Computed values

Q: What does HSE06 ΔSCF on r²SCAN+rVV10 geometries give for a surface O atom (bonded to H and Si, and to Co of the adsorbate; level with the adsorbate-free surface's top heavy atom) beside the adsorbed product of the step O-Co(C5H5)* + H2O2 → O-Co(OOH)* + CpH (earlier: CoCp2 binds at O-H and loses Cp as CpH) on α-cristobalite SiO2(101) surface with 4.9 single silanol groups per nm² (adsorption density 0.61 nm⁻²) (remark: its lab check passed, but had no case like this; the product may have lower forms)?
A: The O 1s binding energy (referenced to the vacuum level of the adsorbate-free surface, calibrated to one measured line) is 539.44 eV and the XPS chemical shift of O 1s from the substrate component is 1.49 eV.

Q: What does r²SCAN molecular dynamics give for the recoil ejection of HfCl4 from the surface of a-HfO2 dosed with 7.5 HCl per nm², starting from the bare surface (recoil of 4.046 eV along the outward normal given to the entire HfCl4 group with the ligands it shares with neighbours, 2 Hf–Cl and 2 Cl–Hf surface bonds, Hf 2.09 Å beneath the top atom, cell area 1.19 nm², 0 K, one trajectory) (remark: may be off, as the trajectory didn't conserve energy well; a learned potential made the glass)?
A: The backward pull on the HfCl4 unit 514.3 fs into the trajectory is -0.14 eV/Å, the backward pull on the HfCl4 unit 625.3 fs into the trajectory is 0.02 eV/Å and the backward pull on the HfCl4 unit 737.8 fs into the trajectory is 0.03 eV/Å.